DFT results

DFT (r2SCAN) gives vacancy-mediated migration of Li in TiC in Fm-3m, No. 225 (replacing titanium, with a titanium-site vacancy as its partner) a Bader charge of Li (at the transition state) of 0.81 e, a magnetic moment of Li (at the transition state) of 0 μB, a relaxation volume (at the transition state) of 6.8 Å³ and a shortest Li-C distance (at the transition state) of 1.86 Å.
DFT (r2SCAN) predicts that the Cl–Li complex (ClSe–LiZn) in zincblende ZnSe in F-43m, No. 216 (charge 0, atom: Li with 1 Cl at 2.46 Å and 3 Se at 2.48 Å, part of the defect) has a Bader charge of Li (ground state) of 0.86 e.
DFT (r2SCAN) predicts that Li on a lattice site (LiW) in W in Pm-3n, No. 223 (lowest-energy inequivalent site) has a Bader charge of Li of 0.83 e, a magnetic moment of Li of 0 μB, a relaxation volume of -3.2 Å³ and a shortest Li-W distance of 2.50 Å.
DFT (r2SCAN) gives vacancy-mediated migration of Li in IrSi in Pnma, No. 62 (substitutional on the Si site, paired with a Si vacancy, b < a < c setting) a Bader charge of Li (in the lowest state) of 0.85 e, a magnetic moment of Li (in the lowest state) of 0 μB, a relaxation volume (in the lowest state) of -3.5 Å³, a shortest Li-Ir distance (in the lowest state) of 2.53 Å and a shortest Li-Si distance (in the lowest state) of 2.59 Å.
DFT (r2SCAN) predicts that Li_Mo substitutional defect in amorphous Mo2C (sample mean, one value per site) (remark: a learned potential made the glass) has a Bader charge of Li of 0.83 e, a Bader volume of Li of 2.8 Å³, a magnetic moment of Li of 0 μB and a distance from Li to its nearest atom of 2.14 Å.
DFT (r2SCAN) predicts that Li_i diffusion in W2N in I4_1/amd, No. 141 has a Bader charge of Li (at the transition state) of 0.75 e, a magnetic moment of Li (at the transition state) of 0 μB, a relaxation volume (at the transition state) of 10.9 Å³, a shortest Li-N distance (at the transition state) of 2.05 Å and a shortest Li-W distance (at the transition state) of 2.06 Å.
DFT (r2SCAN) predicts that vacancy-mediated migration of Li in RuSi in Pm-3m, No. 221 (replacing silicon, with a silicon-site vacancy as its partner) has a Bader charge of Li (in the lowest state) of 0.84 e, a magnetic moment of Li (in the lowest state) of 0 μB, a relaxation volume (in the lowest state) of -8.1 Å³, a shortest Li-Ru distance (in the lowest state) of 2.57 Å and a shortest Li-Si distance (in the lowest state) of 2.82 Å.